First-principles data

crystal  symmetry  system  method  remark  result
Zn2Hf7O16  R-3  -  SevenNet-0 (machine-learned potential)  -  elastic constant C44 83.23 GPa; Poisson's ratio (Hill average) 0.333; longitudinal speed of sound in a polycrystal 5.500 km/s; transverse speed of sound in a polycrystal 2.752 km/s; elastic Debye temperature 401.3 K
Sr3HfSnO7  I4mm, No. 107  -  MACE-MPA-0+D3(BJ) (machine-learned potential)  -  elastic constant C44 66.54 GPa; Poisson's ratio (Hill average) 0.262; longitudinal speed of sound in a polycrystal 6.144 km/s; transverse speed of sound in a polycrystal 3.492 km/s; elastic Debye temperature 473.5 K
Rb2NaMnH6  P-3m1, No. 164  -  BEEF-vdW  -  elastic constant C44 3.13 GPa; largest spin moment on one atom 2.059 μB; Poisson's ratio (Hill average) 0.262; longitudinal speed of sound in a polycrystal 3.092 km/s; transverse speed of sound in a polycrystal 1.756 km/s; elastic Debye temperature 221.2 K
Ta4CdC2As  P-6m2  -  SevenNet-0 (machine-learned potential)  -  elastic constant C44 47.87 GPa; Poisson's ratio (Hill average) 0.360; longitudinal speed of sound in a polycrystal 4.418 km/s; transverse speed of sound in a polycrystal 2.065 km/s; elastic Debye temperature 278.8 K
BeHg2ZnTe4  R3m, No. 160  -  MACE-MPA-0 (machine-learned potential)  -  elastic constant C44 15.14 GPa; Poisson's ratio (Hill average) 0.321; longitudinal speed of sound in a polycrystal 3.132 km/s; transverse speed of sound in a polycrystal 1.608 km/s; elastic Debye temperature 170.1 K
InAlWS6  P-31c  -  PET-MAD-S 1.6 (machine-learned potential)  -  elastic constant C44 25.86 GPa; Poisson's ratio (Hill average) 0.323; longitudinal speed of sound in a polycrystal 5.187 km/s; transverse speed of sound in a polycrystal 2.655 km/s; elastic Debye temperature 326.1 K
HfTi2W2N5  R3m, No. 160  -  SevenNet-l3i5 (machine-learned potential)  doubtful: it relaxed to a cell whose proportions differ from the given one's by over 8%  elastic constant C44 24.23 GPa; Poisson's ratio (Hill average) 0.452; longitudinal speed of sound in a polycrystal 5.162 km/s; transverse speed of sound in a polycrystal 1.530 km/s; elastic Debye temperature 237.9 K
Ti3Ru5  P4/mmm, No. 123  -  PET-OMat-S (machine-learned potential)  -  elastic constant C44 88.55 GPa; Poisson's ratio (Hill average) 0.316; longitudinal speed of sound in a polycrystal 6.006 km/s; transverse speed of sound in a polycrystal 3.114 km/s; elastic Debye temperature 425.1 K
SnGe9  I-4m2  -  MACE-MPA-0 (machine-learned potential)  -  elastic constant C44 42.14 GPa; Poisson's ratio (Hill average) 0.282; Vickers hardness (empirical estimate) 5.151 GPa; longitudinal speed of sound in a polycrystal 4.629 km/s; transverse speed of sound in a polycrystal 2.549 km/s; elastic Debye temperature 291.5 K
V2CoAuNi8  P-4m2, No. 115  -  MACE-MPA-0 (machine-learned potential)  -  elastic constant C44 106.6 GPa; Poisson's ratio (Hill average) 0.304; longitudinal speed of sound in a polycrystal 5.963 km/s; transverse speed of sound in a polycrystal 3.165 km/s; elastic Debye temperature 459.7 K
Mg2La2Sb2C  I4/mmm, No. 139  -  MACE-MPA-0 (machine-learned potential)  -  elastic constant C44 31.07 GPa; Poisson's ratio (Hill average) 0.245; longitudinal speed of sound in a polycrystal 4.513 km/s; transverse speed of sound in a polycrystal 2.621 km/s; elastic Debye temperature 296.2 K
Ca2PdGa3Al4  P-4m2, No. 115  -  PET-OMat-S (machine-learned potential)  -  elastic constant C44 26.33 GPa; Poisson's ratio (Hill average) 0.308; longitudinal speed of sound in a polycrystal 4.821 km/s; transverse speed of sound in a polycrystal 2.538 km/s; elastic Debye temperature 311.5 K
RuAl5  P4/mmm, No. 123  -  PET-OMat-S (machine-learned potential)  -  elastic constant C44 37.91 GPa; Poisson's ratio (Hill average) 0.349; longitudinal speed of sound in a polycrystal 5.553 km/s; transverse speed of sound in a polycrystal 2.672 km/s; elastic Debye temperature 358.1 K
CeV2  P6/mmm, No. 191  -  DFT-r2SCAN  -  elastic constant C44 -18.14 GPa
Nb2Os  P-3m1, No. 164  -  MACE-MPA-0 (machine-learned potential)  -  elastic constant C44 106.0 GPa; Poisson's ratio (Hill average) 0.354; longitudinal speed of sound in a polycrystal 5.910 km/s; transverse speed of sound in a polycrystal 2.806 km/s; elastic Debye temperature 368.0 K
Hg2CdSTe2  I-4m2, No. 119  -  optPBE-vdW  -  elastic constant C44 12.40 GPa; Poisson's ratio (Hill average) 0.376; longitudinal speed of sound in a polycrystal 2.791 km/s; transverse speed of sound in a polycrystal 1.246 km/s; elastic Debye temperature 129.6 K
WPt5  P4/mmm, No. 123  using the CrPt5 cell parameters  MACE-MPA-0 (machine-learned potential)  -  elastic constant C44 99.48 GPa; Poisson's ratio (Hill average) 0.372; longitudinal speed of sound in a polycrystal 4.535 km/s; transverse speed of sound in a polycrystal 2.050 km/s; elastic Debye temperature 278.2 K
CrRu5Si4  P4/mmm, No. 123  -  PET-OMat-S (machine-learned potential)  not the ground state  elastic constant C44 97.50 GPa; Poisson's ratio (Hill average) 0.289; longitudinal speed of sound in a polycrystal 6.704 km/s; transverse speed of sound in a polycrystal 3.653 km/s; elastic Debye temperature 519.6 K
CaLaFe4Si4  P4/mmm, No. 123  -  SevenNet-0 (machine-learned potential)  -  elastic constant C44 44.94 GPa; Poisson's ratio (Hill average) 0.317; longitudinal speed of sound in a polycrystal 5.654 km/s; transverse speed of sound in a polycrystal 2.928 km/s; elastic Debye temperature 388.5 K
CsBe4Sb3  P4/mmm  -  MACE-MPA-0 (machine-learned potential)  -  elastic constant C44 18.16 GPa; Poisson's ratio (Hill average) 0.318; longitudinal speed of sound in a polycrystal 3.565 km/s; transverse speed of sound in a polycrystal 1.841 km/s; elastic Debye temperature 214.6 K
Ra2Sr2SiGe  P-4m2  -  PET-MAD-S 1.6 (machine-learned potential)  -  elastic constant C44 8.76 GPa; Poisson's ratio (Hill average) 0.294; longitudinal speed of sound in a polycrystal 3.127 km/s; transverse speed of sound in a polycrystal 1.690 km/s; elastic Debye temperature 162.3 K
HfPd2Cu  P4/mmm  -  PET-MAD-S 1.6 (machine-learned potential)  -  elastic constant C44 66.53 GPa; Poisson's ratio (Hill average) 0.314; longitudinal speed of sound in a polycrystal 4.459 km/s; transverse speed of sound in a polycrystal 2.321 km/s; elastic Debye temperature 312.4 K
Ca3Sc4O9  R3  -  SevenNet-0+D3(BJ) (machine-learned potential)  -  elastic constant C44 41.29 GPa; Poisson's ratio (Hill average) 0.316; longitudinal speed of sound in a polycrystal 7.788 km/s; transverse speed of sound in a polycrystal 4.038 km/s; elastic Debye temperature 573.3 K
RbYO2  P63/mmc, No. 194  at 10 GPa  PET-MAD-S 1.6 (machine-learned potential)  -  elastic constant C44 38.86 GPa; Poisson's ratio (Hill average) 0.304; longitudinal speed of sound in a polycrystal 5.925 km/s; transverse speed of sound in a polycrystal 3.144 km/s; elastic Debye temperature 419.5 K
Sr3Al3Si2NbO14  P321  -  CHGNet 0.3.0+D3(BJ) (machine-learned potential)  -  elastic constant C44 45.19 GPa; Poisson's ratio (Hill average) 0.310; longitudinal speed of sound in a polycrystal 6.118 km/s; transverse speed of sound in a polycrystal 3.210 km/s; elastic Debye temperature 456.1 K
AgNaIn2Te4  I-42m, No. 121  -  PET-OMat-S+D3(BJ) (machine-learned potential)  -  elastic constant C44 7.33 GPa; Poisson's ratio (Hill average) 0.392; longitudinal speed of sound in a polycrystal 2.878 km/s; transverse speed of sound in a polycrystal 1.212 km/s; elastic Debye temperature 124.4 K
CuSiPS  R3m  -  MACE-MPA-0+D3(BJ) (machine-learned potential)  -  elastic constant C44 27.65 GPa; Poisson's ratio (Hill average) 0.370; longitudinal speed of sound in a polycrystal 5.942 km/s; transverse speed of sound in a polycrystal 2.700 km/s; elastic Debye temperature 350.5 K
VPbGe  P3112, No. 151  -  PET-OMat-S (machine-learned potential)  -  elastic constant C44 40.97 GPa; Poisson's ratio (Hill average) 0.280; longitudinal speed of sound in a polycrystal 3.033 km/s; transverse speed of sound in a polycrystal 1.677 km/s; elastic Debye temperature 206.8 K
Ca3Ga3Si2SbO14  P321  -  SevenNet-l3i5 (machine-learned potential)  -  elastic constant C44 14.21 GPa; Poisson's ratio (Hill average) 0.382; longitudinal speed of sound in a polycrystal 5.746 km/s; transverse speed of sound in a polycrystal 2.512 km/s; elastic Debye temperature 360.9 K
CoNi2Zn  P4/mmm  -  PET-OMat-S (machine-learned potential)  -  elastic constant C44 110.3 GPa; Poisson's ratio (Hill average) 0.307; longitudinal speed of sound in a polycrystal 5.608 km/s; transverse speed of sound in a polycrystal 2.961 km/s; elastic Debye temperature 437.4 K
Ti3Fe2Pd  P4/mmm, No. 123  -  MACE-MPA-0 (machine-learned potential)  -  elastic constant C44 60.87 GPa; Poisson's ratio (Hill average) 0.352; longitudinal speed of sound in a polycrystal 5.400 km/s; transverse speed of sound in a polycrystal 2.582 km/s; elastic Debye temperature 359.9 K
In2Al3AsSb4  R3m, No. 160  -  DFT-PBEsol  -  elastic constant C44 23.02 GPa; Poisson's ratio (Hill average) 0.284; Vickers hardness (empirical estimate) 3.911 GPa; longitudinal speed of sound in a polycrystal 4.214 km/s; transverse speed of sound in a polycrystal 2.314 km/s; elastic Debye temperature 247.3 K